Calculated properties

## TaSe2 (space group Cmce)
rVV10 results
density of states within about 0.4 eV of the Fermi level: 0.690 states/eV per atom

## Cu6InO8Cl (space group Fm-3m), neutral helium interstitial, supercell size: 32 atoms
vdW-DF2 results
density of states within about 0.4 eV of the Fermi level: 0.464 states/eV per atom

## ordered Ca2NBr0.5I0.5 (11-20) surface (space group R-3m), 7.4 Å thick film
r²SCAN+rVV10+SOC results
electron affinity: 1.84 eV

## Mg3Pb4S3Se4 (space group R3m), neutral lead-on-magnesium antisite (site 3 of 3), supercell size: 42 atoms
HSE06 results
theoretical widest gap near the Fermi level: 0.874 eV
theoretical gap between filled and empty levels: 0.874 eV

## Hf4AlC2Te (11-20) surface (space group P-6m2), 6.7 Å thick film
GGA-PBEsol results
surface energy: 2.05 J/m²

## Mn3PtNi4 (space group Cmmm)
r²SCAN results
bulk modulus: 173 GPa

## NiRe2O8 (space group P-3m1), two-dimensional (2D) nanosheet, 1L nanosheet
vdW-DF2 results
theoretical band gap: 1.83 eV

## ordered CaZnSi0.5Ge0.5 (11-20) surface (space group P-6m2), 8.4 Å thick film
LDA results
remark: doubtful: it includes the strain energy of another functional's geometry
surface energy: 1.22 J/m²

## NaSr2Ta3O9 (space group P-3m1), neutral sodium-on-strontium antisite, supercell size: 30 atoms
HSEsol results
density of states within about 0.4 eV of the Fermi level: 0.153 states/eV per atom

## wurtzite CdSe, substitutional chromium on the cadmium site, substituted fraction x = 1/18
r²SCAN results
substitution energy: 1.00 eV

## Ce2O2S (space group P-3m1)
r²SCAN+D3(BJ) results
density of states within about 0.2 eV of the Fermi level: 1.015 states/eV per atom
largest spin moment on one atom: 0.890 μB

## MgCo6GaC2 (space group Fm-3m), neutral Mg vacancy, 40-atom cell
HSE06 results
density of states within about 0.4 eV of the Fermi level: 0.234 states/eV per atom
spin polarisation near the Fermi level: 12.95 %
net spin moment of the cell: 34.03 μB
largest spin moment on one atom: 1.628 μB

## AgInSe2 (space group R-3m), substitutional thallium on the indium site, substituted fraction x = 1/7
GGA-PBEsol results
density of states within about 0.4 eV of the Fermi level: 0.388 states/eV per atom

## beta-Lu2Si2O7, substitutional rhodium on the silicon site, 25% Rh substitution
GGA-PBEsol results
net spin moment of the cell: 1 μB
largest spin moment on one atom: 0.466 μB

## ZnBi2F12 (space group P-1), two-dimensional (2D) nanosheet, 1L nanosheet
r²SCAN+D3(BJ) results
cleavage energy: 0.28 J/m²

## Pt3Cu2In (space group C2/m), Pd substituting for Pt (next to 6 Cu, 2 In and 4 Pt), 1 in 18
r²SCAN results
lattice constant a: 4.076 Å
lattice constant b: 12.18 Å
lattice constant c: 7.113 Å
mean distance from the doped site to its 12 nearest neighbours: 2.746 Å
change in volume per atom: -0.078 %

## TaNbSnTe6 (space group Cm)
optB86b-vdW results
remark: doubtful: it includes the strain energy of another functional's geometry
formation energy: -0.30 eV per atom

## SnPtS2Te2 (space group Imm2), substitutional bismuth on the tellurium site (next to 2 Pt and 1 Sn), substituted fraction x = 1/8
BEEF-vdW results
density of states within about 0.4 eV of the Fermi level: 0.271 states/eV per atom

## MgSc2B6 (10-10) surface (space group P6/mmm), 4.7 Å thick film
PET-OMat-S (machine-learned potential) results
surface energy: 2.87 J/m²

## Co2AuS4 (space group I41/amd), neutral S vacancy, 28-atom cell, from the pure elements
optB88-vdW results
remark: doubtful: it includes the strain energy of another functional's geometry
formation energy: 2.11 eV

## MnCoGe (space group P63/mmc), (10-10) surface, 7.0 Å film
GGA-PBEsol results
mean distance to the nearest neighbour: 2.374 Å
distance between the film's outermost nuclei: 5.811 Å
shortest distance between two atoms: 2.274 Å

## Ti2Pt2InSb (space group I-42d), neutral indium-on-titanium antisite, supercell size: 24 atoms
r²SCAN results
theoretical widest gap near the Fermi level: 0.791 eV
theoretical gap between filled and empty levels: 0.000 eV

## trirutile-type NiTa2O6, substitutional hafnium on the nickel site, substituted fraction x = 1/4
PBEsol+DMFT results
largest lasting moment of a d shell in the paramagnet: 1.884 μB
largest instantaneous moment of a d shell: 1.925 μB

## MoRh4Pt4 (100) surface (space group I4/mmm), 16.3 Å thick film
MACE-MPA-0 (machine-learned potential) results
surface energy: 2.24 J/m²